We ran rev-vdW-DF2 on Ru(CH3C(CH)C(CH2)CH3)(CO)3 adsorbed on Ru/Si-terminated CsCl-type RuSi(110) and found that its nearest surface Si distance from adsorbate Ru is 2.51 Å, its shortest Ru-Ru bond length at the adsorbate/surface interface is 2.85 Å, its nearest surface Ru distance from adsorbate C is 2.01 Å, its longest Ru–C bond in the adsorbed species is 2.22 Å, its maximum C–C bond distance in the adsorbate is 1.52 Å and its longest C–O bond in the adsorbed species is 1.18 Å.